At the PBEsol level, Rb$_{2}$Zn$_{2}$PAs (P$\bar{6}$m2, hexagonal) shows an average volume per atom of 26.6 Å3/atom.
According to PBEsol, CaIn$_{2}$PbCl$_{6}$ (R3, rhombohedral) has an average volume per atom of 30.9 Å3/atom.
At the PET-OMAD-S (machine-learned potential) level, Cd$_{3}$Au$_{2}$Zn (P4/mmm, tetragonal) shows an average volume per atom of 18.1 Å3/atom.
At the GFN1-xTB (tight binding) level, ZrTiSe$_{5}$S (Pm, monoclinic) shows an average volume per atom of 19.7 Å3/atom.
At the MACE-MPA-0 (machine-learned potential) level, BaY$_{2}$O$_{2}$ (I4/mmm, tetragonal) shows an average volume per atom of 30.0 Å3/atom.
At the HSE06+D3(BJ) level, MoSSe (Cm, monoclinic) (+2.25% isotropic strain within the (100) plane) shows an average volume per atom of 18.3 Å3/atom.
According to HSE06, SnGe$_{3}$Si$_{6}$ (R3m, rhombohedral) (+2.4% isotropic strain within the (0001) plane) has an average volume per atom of 23.1 Å3/atom.
According to PET-OMAD-S (machine-learned potential), Sc4MgZn3Sn4 (Imm2) has an average volume per atom of 19.8 Å3/atom.
According to TM, CsLaTe$_{2}$ (R3m, rhombohedral) has an average volume per atom of 42.5 Å3/atom.
According to N12, Y$_{2}$Ir$_{2}$Cd (Immm, orthorhombic) has an average volume per atom of 20.9 Å3/atom.
According to MS0, MgTa$_{2}$C (R$\bar{3}$m, rhombohedral) has an average volume per atom of 15.5 Å3/atom.
At the vdW-DF-C09 level, Sr2InO3Cl (P4/nmm) shows an average volume per atom of 17.4 Å3/atom.